First-principles data

With HISS, we obtain for Mg₂In₃GaO₈ (R3̄m, #166) a computed minimum direct band gap of 4.620 eV.